First-principles data

* InSiS3 [P-31m]: PET-MAD-S 1.6+D3(BJ) (machine-learned potential) compression modulus 37 GPa
* PbGe9 [Cm]: MACE-MPA-0 (machine-learned potential) compression modulus 61 GPa
* TaRhCu4 [F-43m]: PET-OMat-S (machine-learned potential) compression modulus 184 GPa
* AuGeSb [P213]: PET-OMat-S (machine-learned potential) compression modulus 71 GPa
* CaSiGeO5 [C2/c]: MACE-MPA-0+D3(BJ) (machine-learned potential) compression modulus 146 GPa
* RuCoNiAl3 [P4mm]: PET-OMat-S (machine-learned potential) compression modulus 171 GPa
* CoNi2InSb [P3m1]: PET-OMat-S (machine-learned potential) compression modulus 125 GPa
* Ti3Ru2Ga [P4/mmm]: DFT-PBEsol compression modulus 185 GPa